DFT results

Task: estimate the PBE result for LiSbTiSnO$_6$ (R3).
Answer: ε$_∞$ (isotropic average) 6.712 and orientationally averaged refractive index in the long-wavelength limit 2.591

Q: What does MS2 give for Au substituting for Pd in Pd2Si (I4/mmm) (under +1.5% of biaxial strain in the (001) plane, 1 in 16)?
A: The DOS within ~0.4 eV of E$_F$ is 0.433 states/eV per atom.

Task: estimate the PBEsol result for a (11-20)-oriented surface of MoRh (P-6m2) (5.5 Å film).
Answer: mean nearest-neighbour (NN) spacing 2.560 angstrom, geometric slab thickness excluding atomic radii 3.935 angstrom and min. internuclear distance 2.519 angstrom

Task: estimate the PBE result for S-site P (site 1 of 3) in La$_3$AgSiS$_7$ (P6$_3$) (3.57% P).
Answer: cell parameter a 10.48 angstrom, unit-cell parameter c 5.856 angstrom, ⟨d$_{NN}$⟩ at the dopant site 2.183 angstrom and lattice volume change on a per-atom basis 0.216 %

Task: estimate the revTPSS result for Li$_4$Na$_2$HgPb (P4/mmm).
Answer: calculated band gap 0.00 eV

Task: estimate the PBEsol result for a (001)-oriented surface of orthorhombic perovskite SrZrO$_3$ (Pnma) (11.5 Å film).
Answer: mean nearest-neighbour (NN) spacing 2.116 angstrom, geometric slab thickness excluding atomic radii 10.46 angstrom and min. internuclear distance 1.928 angstrom

Q: What does PBEsol give for a (110)-oriented surface of CoRuGeSi (P4mm) (4.4 Å film)?
A: The surface energy γ is 1.48 J m⁻².

Q: What does LDA give for a sheet of SnPtSe4 (C2/m) (2 layers)?
A: The hole effective mass (harmonic mean over directions) is 0.416 m_e.

Q: What does r²SCAN give for Bi substituting for Ge in WGeSi (I4mm) (1 in 9)?
A: The DOS within ~0.4 eV of E$_F$ is 0.180 states/eV per atom.

Q: What does revTPSS give for Si-site Ga (site 2 of 2) in NbSiC$_2$ (P3m1) (25% Ga)?
A: The DOS within ~0.4 eV of E$_F$ is 0.293 states/eV per atom.

Task: estimate the PBE result for TaWGe$_2$Si$_2$ (Amm2) (remark: doubtful: it includes the strain energy of another functional's geometry).
Answer: ΔH$_f$ -0.18 eV atom⁻¹

Task: estimate the LAK result for a neutral In-on-Ga antisite (site 1 of 2) in Ga2AlInO6 (R3) (40-atom cell, from the pure elements) (remark: doubtful: it includes the strain energy of another functional's geometry).
Answer: E$_{form}$ 1.32 eV

Q: What does PBEsol give for an ultrathin sheet of P (under +0.8% of biaxial strain in its plane)?
A: The electron affinity (EA) is 4.16 eV.

Q: What does PBEsol give for Lu-site Ca in GdLuO$_3$ (P3m1) (16.7% Ca)?
A: The cell parameter a is 3.636 angstrom, the unit-cell parameter c is 5.741 angstrom, the ⟨d⟩ from the doped site to its 4 NNs is 2.269 angstrom and the lattice volume change on a per-atom basis is 0.861 %.

Q: What does PBEsol give for Sb-site Ge in CaMg$_2$Sb$_2$ (P-3m1) (25% Ge)?
A: The calculated widest DOS gap near the Fermi level E$_F$ is 0.476 eV and the calculated E$_{gap}$ (HOMO-LUMO) is 0.000 eV.

Task: estimate the LDA result for ZrTiS$_3$Se (P3m1).
Answer: DOS within ~0.4 eV of E$_F$ 0.295 states/eV per atom